{"compound": "In3SbBi2", "space_group": "Pmm2", "system": "-2% biaxial strain in the (001) plane", "method": "PBE+D3", "remark": "doubtful", "D(E) averaged from about 0.4 eV below to about 0.4 eV above E_F [states/eV per atom]": 0.261, "elastic strain energy [meV atom⁻¹]": 4.339}
{"compound": "Ni4GeSi", "space_group": "P-6m2", "system": "at 12 GPa", "method": "PW91", "V/N [Å³ per atom]": 10.9}
{"compound": "VMoN2", "space_group": "P-6m2", "system": "on the lattice of TiMoN2", "method": "DFT-PBEsol", "average nearest-neighbor distance [Å]": 2.130, "mean distance between the vanadium site and the 6 closest atoms [Å]": 2.116}
{"compound": "La2Mn3AuSi4", "space_group": "P-4m2", "system": "+1% biaxial strain in the (001) plane", "method": "DFT (LDA)", "remark": "doubtful", "D(E) averaged from about 0.2 eV below to about 0.2 eV above E_F [states/eV per atom]": 0.893, "highest spin magnetic moment among all atomic sites [μB]": 2.574, "elastic strain energy [meV atom⁻¹]": 1.366}
{"compound": "BeZn3S4", "space_group": "P3m1", "system": "-2% biaxial strain in the (11-20) plane", "method": "PBEsol+D3", "hole effective mass (harmonic mean over directions) [m₀]": 0.511}
{"compound": "Ge2Si", "space_group": "P3m1", "method": "Tersoff (force field)", "V/N [Å³ per atom]": 21.7}
{"compound": "GaAlNP", "space_group": "P3m1", "method": "PET-OMat-S (machine-learned potential)", "elastic tensor component C44 [GPa]": 52.38}
{"compound": "Co4InGa", "space_group": "P-6m2", "method": "DFT (LDA)", "V/N [Å³ per atom]": 12.0}
{"compound": "HfNbSi4", "space_group": "F222", "method": "DFT-r2SCAN", "D(E) averaged from about 0.2 eV below to about 0.2 eV above E_F [states/eV per atom]": 0.211}
{"compound": "Ba3Ti2SnO9", "space_group": "Cmmm", "method": "SevenNet-0 (machine-learned potential)", "remark": "without LO-TO splitting", "highest Γ-point phonon frequency [cm⁻¹]": 678}
{"compound": "B4N3P", "space_group": "P-43m", "method": "PBE0", "calculated energy gap [eV]": 3.68}
{"compound": "FeCoPt", "space_group": "P3m1", "method": "DFT-PBEsol", "remark": "doubtful", "magnetic moment [μ_B/atom]": 1.54}
{"compound": "K3TaNb2O9", "space_group": "P4/mmm", "system": "+2.25% shear strain between [001] and [110]", "method": "DFT-PBEsol", "remark": "doubtful", "hole effective mass (harmonic mean over directions) [m₀]": 1.558}
{"compound": "Ba2GaNbO6", "space_group": "Pmm2", "method": "DFT-HSE06", "calculated energy gap [eV]": 2.36}
{"compound": "WSeTe", "system": "2D form, +2% biaxial strain in its plane", "method": "WC", "conduction-band effective mass [m₀]": 0.33}
{"compound": "Ga7As6Sb", "space_group": "I-4m2", "system": "-1.6% biaxial strain in the (001) plane", "method": "PET-OMat-S (machine-learned potential)", "elastic strain energy [meV atom⁻¹]": 3.890, "mean in-plane normal stress in the tension-positive convention [GPa]": -1.604}